We ran r2SCAN+rVV10 on LiTlIBr [P63mc] and found that its Bader volume averaged over Li sites is 4.1 Å3, its Bader volume averaged over Tl sites is 33.4 Å3, its Bader volume averaged over I sites is 55.7 Å3 and its Bader volume averaged over Br sites is 43.8 Å3.
When Cu8Zn2Ga [#12] is calculated with r2SCAN meta-GGA, the Bader volume averaged over Cu sites is 12.0 Å3, the Bader volume averaged over Zn sites is 11.9 Å3 and the Bader volume averaged over Ga sites is 12.7 Å3.
When RbCd(SCN)3 [#14] is calculated with r2SCAN meta-GGA, the Bader volume averaged over Rb sites is 29.7 Å3, the Bader volume averaged over Cd sites is 15.7 Å3, the Bader volume averaged over C sites is 11.3 Å3, the Bader volume averaged over N sites is 20.0 Å3 and the Bader volume averaged over S sites is 30.7 Å3.
When Mn4(PO4)3 [#2] is calculated with r2SCAN+U, the Bader volume averaged over Mn sites is 10.8 Å3, the Bader volume averaged over P sites is 2.8 Å3 and the Bader volume averaged over O sites is 15.6 Å3.
When SiAs2 [#12] is calculated with r2SCAN+rVV10, the Bader volume averaged over Si sites is 13.9 Å3 and the Bader volume averaged over As sites is 28.6 Å3.
We ran r2SCAN+rVV10 on C10H16BrN3 [Cc] and found that its Bader volume averaged over C sites is 9.7 Å3, its Bader volume averaged over H sites is 5.7 Å3, its Bader volume averaged over N sites is 15.8 Å3 and its Bader volume averaged over Br sites is 43.4 Å3.
We ran r2SCAN meta-GGA on CaPdIn4 [#51] and found that its Bader volume averaged over Ca sites is 15.7 Å3, its Bader volume averaged over Pd sites is 22.3 Å3 and its Bader volume averaged over In sites is 26.0 Å3.
We ran r2SCAN meta-GGA on Sr4CaMg2 [#166] and found that its Bader volume averaged over Sr sites is 32.8 Å3, its Bader volume averaged over Ca sites is 24.3 Å3 and its Bader volume averaged over Mg sites is 72.4 Å3.
We ran r2SCAN meta-GGA on AgCd2GaS4 [#121] and found that its Bader volume averaged over Ag sites is 22.9 Å3, its Bader volume averaged over Cd sites is 20.2 Å3, its Bader volume averaged over Ga sites is 12.6 Å3 and its Bader volume averaged over S sites is 27.9 Å3.
When RhCuAl2 [#67] is calculated with r2SCAN meta-GGA, the Bader volume averaged over Rh sites is 25.2 Å3, the Bader volume averaged over Cu sites is 15.2 Å3 and the Bader volume averaged over Al sites is 6.2 Å3.
We ran r2SCAN meta-GGA on La3AuZn2 [P4/mmm] and found that its Bader volume averaged over La sites is 24.7 Å3, its Bader volume averaged over Au sites is 31.5 Å3 and its Bader volume averaged over Zn sites is 26.9 Å3.
We ran r2SCAN meta-GGA on MgTiIn2 [#123] and found that its Bader volume averaged over Mg sites is 7.5 Å3, its Bader volume averaged over Ti sites is 14.6 Å3 and its Bader volume averaged over In sites is 30.5 Å3.
When Np2H2TeS [#164] is calculated with r2SCAN meta-GGA, the Bader volume averaged over Np sites is 20.4 Å3, the Bader volume averaged over H sites is 7.4 Å3, the Bader volume averaged over Te sites is 32.9 Å3 and the Bader volume averaged over S sites is 24.5 Å3.
We ran r2SCAN meta-GGA on Na6AlF12 [R-3] and found that its Bader volume averaged over Na sites is 8.1 Å3, its Bader volume averaged over Al sites is 3.0 Å3 and its Bader volume averaged over F sites is 15.6 Å3.
When Sr4CaSi3 [I4/mcm] is calculated with r2SCAN meta-GGA, the Bader volume averaged over Sr sites is 23.4 Å3, the Bader volume averaged over Ca sites is 16.8 Å3 and the Bader volume averaged over Si sites is 46.9 Å3.
When Cm2WN4 [Fddd] is calculated with r2SCAN meta-GGA, the mean Bader volume per curium atom is 18.5 Å3, the Bader volume averaged over W sites is 12.2 Å3 and the Bader volume averaged over N sites is 15.2 Å3.
When Eu2TlIn3 [#156] is calculated with r2SCAN meta-GGA, the Bader volume averaged over Eu sites is 22.6 Å3, the Bader volume averaged over Tl sites is 33.5 Å3 and the Bader volume averaged over In sites is 30.9 Å3.
When CaMg2In2 [#139] is calculated with r2SCAN meta-GGA, the Bader volume averaged over Ca sites is 17.0 Å3, the Bader volume averaged over Mg sites is 9.3 Å3 and the Bader volume averaged over In sites is 48.6 Å3.
We ran r2SCAN meta-GGA on Cd3(SeO3)2(SeO4) [#4] and found that its Bader volume averaged over Cd sites is 15.2 Å3, its Bader volume averaged over Se sites is 13.0 Å3 and its Bader volume averaged over O sites is 14.6 Å3.
When BaCdS2 [#62] is calculated with r2SCAN+rVV10, the Bader volume averaged over Ba sites is 26.3 Å3, the Bader volume averaged over Cd sites is 19.3 Å3 and the Bader volume averaged over S sites is 29.8 Å3.
We ran r2SCAN meta-GGA on Sr2Pd4In3Bi [#115] and found that its Bader volume averaged over Sr sites is 20.3 Å3, its Bader volume averaged over Pd sites is 25.4 Å3, its Bader volume averaged over In sites is 23.0 Å3 and its Bader volume averaged over Bi sites is 29.0 Å3.
We ran r2SCAN+rVV10 on InSe [I4/mcm] and found that its Bader volume averaged over In sites is 22.8 Å3 and its Bader volume averaged over Se sites is 31.9 Å3.
We ran r2SCAN meta-GGA on Ca2Au4ZnGe3 [#115] and found that its Bader volume averaged over Ca sites is 14.5 Å3, its Bader volume averaged over Au sites is 25.4 Å3, its Bader volume averaged over Zn sites is 15.1 Å3 and its Bader volume averaged over Ge sites is 18.9 Å3.
When C10H18O10Sr [#2] is calculated with r2SCAN+rVV10, the Bader volume averaged over Sr sites is 16.4 Å3, the Bader volume averaged over H sites is 4.8 Å3, the Bader volume averaged over C sites is 7.0 Å3 and the Bader volume averaged over O sites is 16.8 Å3.